According to AM05, BaSrHf₂O₆ (Cmmm) has a directional harmonic mean hole mass ⟨1/mh*⟩⁻¹ of 1.193 m_0.
According to PBEsol, a sheet of In₂GaSb₃S₉ has a directional harmonic mean hole mass ⟨1/mh*⟩⁻¹ of 0.502 m_0.
At the revPBE+D3(BJ) level, MgCu₂O₄ (I4₁/a) shows a directional harmonic mean hole mass ⟨1/mh*⟩⁻¹ of 2.885 m_0.
At the PBEsol level, CsKTeCl6 (F-43m) (-2% uniaxial strain along [110]) (remark: doubtful) shows a directional harmonic mean hole mass ⟨1/mh*⟩⁻¹ of 2.198 m_0.
At the r2SCAN level, calcite-type GaBO3 (R-3c) (remark: doubtful) shows a directional harmonic mean hole mass ⟨1/mh*⟩⁻¹ of 1.419 m_0.
At the PBEsol level, Ge₂SeSO₆ (Pm) (remark: doubtful) shows a directional harmonic mean hole mass ⟨1/mh*⟩⁻¹ of 1.709 m_0.
At the PBE level, Al₃As₂Sb (I4̄m2) shows a directional harmonic mean hole mass ⟨1/mh*⟩⁻¹ of 0.211 m_0.
According to rev-vdW-DF2, BP (P6̄m2) (+1% biaxial strain in the (0001) plane) (remark: doubtful: the k-points may have missed a band edge, or a crossing of bands) has a directional harmonic mean hole mass ⟨1/mh*⟩⁻¹ of 0.382 m_0.